DFT results

LDA gives scandium-doped AlN, hexagonal BN-like polymorph with planarity enforced, 25% cation-site doping (+3% biaxial strain relative to the wurtzite phase's (0001) plane, one Al₃₆Sc₁₂N₄₈ SQS cell) (remark: not checked against measurements) a lattice parameter a of 3.299 Å and a c-axis lattice parameter of 4.280 Å.

optB88-vdW//r2SCAN+rVV10 predicts that the reaction O-H* + SiPh(OMe)3 → O-SiPh(OMe)2* + MeOH (SiPh(OMe)3 = trimethoxy(phenyl)silane) on a-SiO₂ with a surface OH coverage of 4.1 per nm² (A = 1.45 nm² per cell) (remark: r2SCAN+rVV10 missed its lab check on barriers; one patch of a glass that a learned potential made; the slab has a lower form) has an ETS − EIS, with the adsorbed state as initial state (IS) of 1.36 eV and an energy of the transition state with respect to the separated reactants of -0.40 eV.

LAK on r2SCAN geometries gives an In atom (neighbours O at 2.10, 2.10, 2.12, 2.14 and 2.17 Å; nearest metal Ga at 3.26 Å; 4.43 Å from the defect) at an O vacancy (charge +1; the missing O was bonded to 3 Ga and 1 Zn; nearest metals Ga at 1.7 Å, Ga at 2.0 Å, Ga at 2.4 Å, Zn at 2.6 Å and Ga at 3.6 Å) in amorphous InGaZnO_x (In/Ga/Zn molar ratio 1/4/1) (remark: a learned potential made the glass; this form is never the stable one in HSE06) a s-like net spin within the atom's PAW radius of 0.003 electrons, a p component of the local spin magnetization in the PAW sphere of 0.001 electrons and a spin-up minus spin-down d occupation in the atom's PAW sphere of 0.001 electrons.

HISS gives N on O's site in amorphous In-Ga oxide (In:Ga = 1:5) (at an O site originally bonded to Ga at 1.87 Å, Ga at 1.94 Å, In at 2.16 Å) (remark: a learned potential made the glass; not checked against measurements, and a related check on crystals missed; one site in one model; includes a lasting rearrangement of the glass) a transition level (+1/-1) below Ec of 1.77 eV and a transition level (+1/-1) above Ev of 2.35 eV.

r2SCAN gives B substituting for Mo in an off-center position in tetragonal MoSi₂ (molybdenum silicide) (space group No. 139) (remark: not checked against measurements) a relative formation energy of B (most stable site = 0) under extreme Mo-rich conditions, at which a native defect forms at no energy cost of 8.03 eV, a relative formation energy of B (most stable site = 0) under extreme Si-rich conditions, at which a native defect forms at no energy cost of 0.08 eV and a ΔEf relative to the most stable B site (midpoint chemical potentials) of 3.61 eV.

r2SCAN-D4//PBE0-D3(BJ) predicts that the gas-phase reaction AlMe2Cl(NHMe2) → AlMe2Cl + HNMe2 (remark: this method missed its lab check) has a bond dissociation enthalpy (BDE) at 298 K of 135.1 kJ mol⁻¹.

r2SCAN gives an O atom (bonded to 1 In, 1 Ga and 1 Zn; 3.45 Å from the defect) at interstitial H (charge +1; as a hydroxyl; nearest metals Zn at 2.4 Å, In at 2.5 Å, In at 2.7 Å, Ga at 3.0 Å and In at 3.0 Å) in amorphous InGaZnO_x (In/Ga/Zn molar ratio 3/1/2) (remark: not checked against measurements; a learned potential made the glass; without the cell's charged background, about 0.2 eV higher per unit of positive charge; with the core hole its sign may differ) an O 1s XPS binding energy shift (initial-state approximation) referenced to the mean of all O sites in the defect-free film of 0.21 eV and an O 1s BE shift (initial state only, same atom, defective minus pristine) of -0.01 eV.

a collision-limit estimate on ωB97M-V//PBE0-D3(BJ) predicts that the gas-phase reaction AlHI2 → AlHI + I (remark: not checked against measurements) has a log10 of the upper-bound first-order rate constant (s⁻¹) in the high-pressure limit at 200 °C of -20.0, a log10 of the upper-bound first-order rate constant (s⁻¹) in the high-pressure limit at 300 °C of -13.6 and a log10 of the upper-bound first-order rate constant (s⁻¹) in the high-pressure limit at 400 °C of -9.1.

r2SCAN on HSE06 geometries gives an interstitial hydrogen atom in wurtzite GaN (charge 0, spin 1/2, about C3v symmetry, nucleus: Ga with 4 N at 1.95 Å, 3.97 Å from the atom with the most spin, mean of 3 alike) (remark: this charge is never the stable one; rough, as it's sensitive to the k-mesh; the isotropic part lacks core polarization; in a test radical the isotropic part was over 25% off the all-electron value) an A_iso(⁶⁹Ga) of 7.60 MHz and a Ga-69 dipolar hyperfine constant A_dip (A∥ = A_iso + 2A_dip) of 1.09 MHz.

PBEsol + defect scattering theory gives Se on Mo's site in Mo (space group Im-3m) a residual resistivity per atomic percent in the dilute limit of 7.51 μΩ cm per at.%.

HSE06 gives N on As's site next to a vacancy of Ga in zinc-blende GaAs (space group F-43m) (charge -1, spin 1, about Cs symmetry, nucleus: As with 3 Ga at 2.44 to 2.47 Å, 3.61 Å from the atom with the most spin) (remark: the isotropic part lacks core polarization; in a test radical the isotropic part was over 25% off the all-electron value) an isotropic hyperfine coupling to arsenic-75 of 271 MHz and an axial component T of the As-75 hyperfine tensor (A∥ = a_iso + 2T) of 45.6 MHz.

HSE06 on r2SCAN geometries gives a Ga atom (with a share of the trapped electrons; neighbours O at 1.87, 1.91 and 1.95 Å; nearest metal In at 2.63 Å; 1.64 Å from the defect) at an O vacancy holding one H (charge -1; as H on metal; the missing O was bonded to 2 In and 2 Zn; nearest metals Ga at 1.6 Å, In at 1.6 Å, Zn at 2.1 Å, Ga at 3.2 Å and Zn at 3.4 Å) in amorphous In-Ga-Zn oxide (In:Ga:Zn = 3:1:1) (remark: such values missed their lab check; a learned potential made the glass; it may ionize in a larger cell; metals trap two of the electrons, and in HSE06 such forms are almost never as stable as charge +1) a ⁷¹Ga quadrupolar coupling constant C_Q of -19.6 MHz and a quadrupolar asymmetry parameter ηQ of 0.59.

LAK on r2SCAN geometries gives an O atom (bonded to 4 In; 3.01 Å from the defect) at an O vacancy holding two H (charge +2; as one H on metal and a hydroxyl; the missing O was bonded to 4 In; nearest metals In at 2.0 Å, In at 2.1 Å, In at 2.7 Å, In at 2.8 Å and In at 3.8 Å) in am-In₂O₃ (remark: such values missed their lab check; a learned potential made the glass) a C_Q (e²qQ/h) of ¹⁷O of 1.86 MHz.

r2SCAN predicts that wurtzite AlN doped with 16.7% La on the cation sites ((0001) film with εxx = εyy = +2% in the film plane, one Al₄₀La₈N₄₈ SQS supercell, all dipoles reversed together via the layered hexagonal structure) (remark: the same calculation in r2SCAN+rVV10 missed its lab check; real films switch at far lower fields) has an Ec (intrinsic, max. path slope, forward) of 30.9 MV/cm and an intrinsic coercive field for backward switching, from the steepest slope of the energy path of 28.4 MV/cm.

HSE06 (relaxed in HSE06) + transition-state theory with r2SCAN prefactors gives interstitial H in amorphous In-Ga-Zn oxide (In:Ga:Zn = 3:2:1) (174-atom sample no. 4) (remark: a learned potential made the glass; the activation energy is too high, to judge by measurements) a log10 D (cm²/s) at 100 °C, q = +1 of -17.6, a log10 D (cm²/s) at 200 °C, q = +1 of -14.3, a log10 D (cm²/s) at 300 °C, q = +1 of -12.2 and a log10 D (cm²/s) at 400 °C, q = +1 of -10.8.

PBEsol on r2SCAN+rVV10 geometries gives a Pca2_1 Hf₀.₅Zr₀.₅O₂ (001) slab in vacuum (6 cation layers) (polar axis c, Hf and Zr in alternate planes, 1×2 cell, with 2 × (OH⁻ added on the positive face and H⁺ added on the negative face), doped with 2 N for O and 1 O vacancy per 53 Å² cell, dopants in the middle layers) (remark: not checked against measurements; includes the doped film's leaving its phase) a nitrogen incorporation energy with uptake of NH₃ and release of H₂O of 2.329 eV per N.

r2SCAN+rVV10 predicts that Si(OEt)4 adsorbed on bare rutile SnO2(110) (coverage 0.78 per nm², reacted: split into SiC6H15O3 (on O and Sn) and C2H5O (on Sn), 1 Si-O bond opened) (remark: not checked against measurements; depends on the slab's thickness; other products may be lower) has an adsorption energy of the reacted state relative to the gas-phase molecule (negative if exothermic) of -3.68 eV.

r2SCAN gives an O atom (bonded to 3 In and 1 Zn at 1.94 to 2.28 Å) in amorphous InGaZnO_x (In/Ga/Zn molar ratio 4/1/1) (quenched structure 3, no defects) (remark: such values missed their lab check; a learned potential made the glass) a C_Q (e²qQ/h) of ¹⁷O of 3.60 MHz and a quadrupolar asymmetry parameter ηQ of 0.14.

rev-vdW-DF2 predicts that a substitutional Si impurity at a lattice site 2.2 Å beneath the (110) surface of W (remark: this method missed its lab check on pure metals) has an energy to replace one tungsten atom with silicon using the elemental solids as reservoirs of 0.63 eV and a segregation energy ΔE_seg referenced to a like site 4.4 Å beneath the surface (negative values favour this site) of 0.14 eV.

CCSD(T)//ωB97X-D3(BJ) predicts that electron-attachment-induced NH₂ loss from gas-phase HfCl(NH₂) giving HfCl⁻ (remark: not checked against measurements; the spin-orbit correction may lower a closed shell slightly too much) has a thermochemical onset at 0 K of 4.19 eV.

transition-state theory on rev-vdW-DF2//r2SCAN+rVV10 predicts that the reaction O-H* + HfCl4 → O-HfCl3* + HCl at a full inhibitor layer of (dimethylamino)trimethylsilane (bound by SiMe3(NMe2) + H* → SiC3H9* + C2H7N; 3.0 per nm²), less one molecule per cell, on hydroxylated ZrO₂(1̄11) in the monoclinic phase, with 4.5 bridging OH/nm² (1.33 nm² surface unit cell, gas-phase pressure of 10 Pa) (remark: not checked against measurements; with estimated vibrations) has an Arrhenius Ea of the reaction from the adsorbed state at 250 °C of 0.61 eV, a log10 of the rate constant from the adsorbed state in s⁻¹ at 250 °C of 7.3, a lg(k_rev/s⁻¹), T = 250 °C of 7.5 and a log10 of the reaction probability at 250 °C of 0.0.

DD-PBE0 gives low-density amorphous InGaZnO₄ (mass density 5.24 g/cm³) containing an O_i defect (at a site where it rests at charge 0 as a peroxide ion, with O bonded to Ga at 1.87 Å, Zn at 2.11 Å, and O bonded to Ga at 1.91 Å, In at 2.54 Å) (remark: a learned potential made the glass; not checked against measurements, and a related check on crystals missed; a single hole may be bound too weakly; one site in one model; a lower form of another sort isn't counted) a defect correlation energy U_eff of -0.94 eV.

ωB97M-V//ωB97X-D3(BJ) predicts that the gas-phase formation of Rh(SiH₃)(CO)₄ and SiH₄ from RhH(CO)₄ and Si₂H₆ by silylation has an Eckart transmission coefficient for the highest-energy transition state at 100 °C of 1.7, an Eckart transmission coefficient for the highest-energy transition state at 200 °C of 1.4, an Eckart transmission coefficient for the highest-energy transition state at 300 °C of 1.2 and an Eckart transmission coefficient for the highest-energy transition state at 400 °C of 1.2.

scalar-relativistic r2SCAN predicts that an isolated system of one neutral nitrogen atom and one neutral tellurium atom (lowest electronic state found, head-on collision, vs. center-of-mass energy) (remark: not checked against measurements) has a r_min at 1000 eV of 0.4554 Å and a r_min at 3000 eV of 0.2906 Å.